First-principles data

HISS gives β-selenium dioxide a computed max. energy gap near EF of 5.959 eV and a computed highest occupied to lowest unoccupied eigenvalue gap of 5.959 eV.
DFT (r2SCAN) predicts that the (101) surface of BaScAu (space group P4/nmm) (12.1 Å film) has an electronic density of states near the Fermi level (within about 0.2 eV) of 1.381 states/eV per atom.
EV93 gives LuTlPo2 (space group R-3m) (remark: doubtful) an average high-frequency dielectric constant of 11.07 and an isotropically averaged refractive index n(λ → ∞) of 3.327.
hybrid DFT (HSE06) gives the (110) surface of Ga2Si2O7 (space group C2/m, monoclinic) (d_slab = 4.8 Å) a ⟨dNN⟩ of 1.679 Å, a distance between the top and bottom atomic planes of the slab of 3.953 Å and a shortest interatomic distance of 1.613 Å.